Simulation summary

Compound  Space group  Theory  Mean Bader charge (Ir) [e]  Mean Bader charge (Br) [e]  Mean Bader charge (Cl) [e]
IrBr$_2$Cl  No. 12  r2SCAN+rVV10  0.79  -0.21  -0.38